Simulation summary

| formula | space group | system | method | remark | binding energy E_b of the least strongly bound sodium atom [eV] | deintercalation potential of the least strongly bound Na atom [V] | effective volume of the most weakly bound Na atom [Å³] | net magnetic moment of the cell with one Na atom removed relative to the pristine cell [μB] |
|---|---|---|---|---|---|---|---|---|
| tetragonal Mo8 Na8 O32 Pa1 Tb1 | I-4 | element: Na | DFT-r2SCAN | 4f moments left out | 5.93 | 5.93 | -9.7 | 1 |